Computed values

Be6P3N in P1 was studied in HSE, where its calculated VBM–CBM gap equals 1.59 eV.
Within r²SCAN+D4, Lu2SiBr2 in P-3m1 is found to have a modulus of rigidity of 16 GPa and an elastic modulus (E) of 41 GPa.